r²SCAN shifted to the HSE06 gap gives LuMnPO (Pmc2_1) a n_a(589 nm) of 2.84, a n (E ∥ b, λ = 589 nm) of 3.67 and a refractive index n_c at 589 nm of 4.41.
r²SCAN+U predicts that LiMn2F6 (C2) has a calculated minimum vertical gap between the valence and conduction bands of 1.23 eV.
r²SCAN+rVV10 shifted to the HSE06 gap gives RbUI4 (C2/m) a long-wavelength refractive index of 1.92, an electronic contribution to the dielectric constant of 3.67, a 589 nm refractive index of 2.22, an optical birefringence (λ → ∞) of 0.071, a Δn at 589 nm of 0.632 and a photon energy at which the direct absorption coefficient reaches 1 μm⁻¹ of 2.12 eV.
r²SCAN+U predicts that KNa2CoO4 (I-42m) has a m_h* (ab plane) of 9.0 m_e.